Calculations on the (100) face of MgSSe2Zn2 (space group I-4m2, tetragonal) (d_slab = 9.9 Å) with r²SCAN-L (remark: doubtful: it includes the strain energy of another functional's geometry) yield a surface energy of 0.5 J/m².

Calculations on Al2As4Ba2Mg (space group C2/m, monoclinic) with r²SCAN yield a shortest distance between two atoms of 2.397 Å.